Simulation summary

[r2SCAN+rVV10] OH-terminated α-cristobalite SiO2(101) with 4.9 single Si-OH groups per nm², gain peak (mostly the bend of OH bonded to Al and Si) in the infrared difference spectrum (after less before, reacting groups only, field normal to the surface, 20 cm-1 line width) of the step O-SiMe3* + Al2Me6 → O-Al2Me5* + SiMe4 (earlier: SiMe3(NMe2) binds at O-H and loses NMe2 as HNMe2), cell area 1.6 nm² (remark: not checked against measurements; the product may have lower forms): infrared intensity per cell of a single line as high as the gain peak = 29 km/mol
[r2SCAN+rVV10] mixed adlayer of H2S, SH and H on sphalerite-structure ZnS(110), formed by adsorbing one molecule per top-layer Zn and dissociating a third of the molecules, gain peak (mostly the umbrella of CH3 bonded to Si) in the infrared difference spectrum (after less before, reacting groups only, field normal to the surface, 20 cm-1 line width) of the step S-H* + SiMe3(NMe2) → S-SiMe3* + HNMe2, cell area 1.2 nm² (remark: not checked against measurements; the product may have lower forms): infrared intensity per cell of a single line as high as the gain peak = 11 km/mol